AlInO3 [R-3c], -1% biaxial strain in the (0001) plane; MACE-MPA-0 (machine-learned potential); elastic strain energy: 3.094 meV/atom; avg. in-plane stress (+ = tension): -4.908 GPa
ordered InSe0.5S0.5, 2D sheet, +2.4% in-plane biaxial strain; MS2; elastic strain energy: 7.437 meV/atom; mean in-plane 2D stress (positive = tensile): 1.690 N/m
Au3Cu [Pm-3m, No. 221], -1% uniaxial deformation along [001]; EAM (force field); elastic strain energy: 0.299 meV/atom; axial stress under uniaxial loading (tensile positive): -0.599 GPa
PdRuSi2 [P21/m, No. 11], (001) biaxial strain, ε = +2%; MACE-MPA-0 (machine-learned potential); elastic strain energy: 9.037 meV/atom; avg. in-plane stress (+ = tension): 4.888 GPa
trigonal Te [P3221], +1.6% uniaxial strain along [1-100], other dimensions held; SevenNet-l3i5 (machine-learned potential); elastic strain energy: 0.761 meV/atom; axial stress under uniaxial loading (tensile positive): 0.413 GPa
cubic BaZrO3, under uniaxial strain of -2.4% in the [110] direction, other dimensions fixed; vdW-DF-cx; elastic strain energy: 7.867 meV/atom; axial stress under uniaxial loading (tensile positive): -7.309 GPa
tetragonal CaTiO3 [I4/mcm], -2.4% biaxial strain in the (001) plane; rigid-ion Morse (force field); elastic strain energy: 12.20 meV/atom; avg. in-plane stress (+ = tension): -7.494 GPa
Ta2O5 [Cmmm, No. 65], (001) biaxial strain, ε = +1.5%; r2SCAN; elastic strain energy: 11.23 meV/atom; avg. in-plane stress (+ = tension): 8.364 GPa
Ta2NbVO10 [Pm], -1.5% uniaxial strain along [001]; SevenNet-l3i5 (machine-learned potential); elastic strain energy: 1.880 meV/atom; axial stress under uniaxial loading (tensile positive): -2.871 GPa
ordered Hf0.25Zr0.75N [P-6m2, No. 187], (0001) plane strained biaxially by -2.25%, remaining dimensions unchanged; PBEsol; elastic strain energy: 26.49 meV/atom; avg. in-plane stress (+ = tension): -16.44 GPa
InSe, 2D sheet, +1.6% in-plane uniaxial strain perpendicular to the shortest lattice vector, other dimensions fixed; PBEsol; elastic strain energy: 1.368 meV/atom; σ_2D (uniaxial, tensile positive): 0.850 N/m
MoCo2 [Fd-3m], +2.4% biaxial strain in the (001) plane; PBEsol (remark: doubtful); elastic strain energy: 17.66 meV/atom
fluorite-type CoSi2 [Fm-3m], -3% uniaxial strain along [111]; WC (remark: doubtful); elastic strain energy: 9.382 meV/atom
Zr2InC MAX phase, (0001) biaxial strain, ε = +3%; MACE-MPA-0 (machine-learned potential); elastic strain energy: 24.79 meV/atom; avg. in-plane stress (+ = tension): 6.738 GPa
ordered Sn0.5Si0.5C [P3m1, No. 156], (0001) biaxial strain, ε = -1.5%; MACE-MPA-0 (machine-learned potential); elastic strain energy: 6.256 meV/atom; avg. in-plane stress (+ = tension): -4.960 GPa
Cs3Sb2I9 [P-3m1], +0.8% biaxial strain in the (0001) plane; PBE; elastic strain energy: 0.256 meV/atom; avg. in-plane stress (+ = tension): 0.109 GPa
CdZn3Se3Te [Cm, No. 8], -3.6% uniaxial deformation along [010]; Stillinger-Weber (force field); elastic strain energy: 9.548 meV/atom; axial stress under uniaxial loading (tensile positive): -3.246 GPa
ordered MoS0.5Se1.5 [P3m1, No. 156], (0001) biaxial strain, ε = -1.5%; PBE+D3(BJ); elastic strain energy: 6.476 meV/atom; avg. in-plane stress (+ = tension): -3.643 GPa
InGaNAs [R3m, No. 160], (11-20) biaxial strain, ε = -2%; LDA (remark: doubtful); elastic strain energy: 4.601 meV/atom
InTe [C2/m, No. 12], (001) biaxial strain, ε = -4.5%; PBE+D3(BJ); elastic strain energy: 21.28 meV/atom; avg. in-plane stress (+ = tension): -2.209 GPa
A15 Nb3Os [Pm-3n, No. 223], -1% uniaxial deformation along [001]; SevenNet-l3i5 (machine-learned potential); elastic strain energy: 0.852 meV/atom; axial stress under uniaxial loading (tensile positive): -1.572 GPa
cubic LaAlO3 [Pm-3m], -1.5% uniaxial strain along [111]; PBEsol; elastic strain energy: 3.100 meV/atom; axial stress under uniaxial loading (tensile positive): -5.945 GPa
InAlPSb [Pmm2, No. 25], (010) biaxial strain, ε = -0.75%; r2SCAN; elastic strain energy: 1.198 meV/atom; avg. in-plane stress (+ = tension): -0.935 GPa
Ti3Pt2NiGe3 [I-4m2], +1.2% biaxial strain in the (001) plane; r2SCAN; elastic strain energy: 2.940 meV/atom; avg. in-plane stress (+ = tension): 2.451 GPa